Computed values

[ωB97X-D3(BJ)] the gas-phase silylation RhCp(CO)2 + SiH4 → Rh(SiH3)(CO)2 + CpH: newly formed Rh–Si bond distance in product 1 = 2.29 Å, Mayer's bond order for the new rhodium-silicon bond in the first-listed product = 1.06, Hirshfeld charge q(Rh) in the first product = 0.07 e, interatomic distance R(H-C) of the newly created bond in the second product = 1.11 Å, BO_Mayer(H–C) of the new bond in product 2 = 0.92
[ωB97X-D3(BJ)] reaction RhCl₃(g) + Si₂H₆(g) → Rh(SiH₃)Cl₂(g) + SiH₃Cl(g): newly formed Rh–Si bond distance in product 1 = 2.35 Å, Mayer's bond order for the new rhodium-silicon bond in the first-listed product = 0.92, Hirshfeld charge q(Rh) in the first product = 0.36 e, interatomic distance R(Si-Cl) of the newly created bond in the second product = 2.05 Å, BO_Mayer(Si–Cl) of the new bond in product 2 = 1.13, Hirshfeld charge at the Si center of the second product = 0.34 e
[ωB97X-D3(BJ)] gaseous Rh(SiH3)⁺, doublet, rearranged, cation of: (silyl)rhodium: R_Rh–Si = 2.161 Å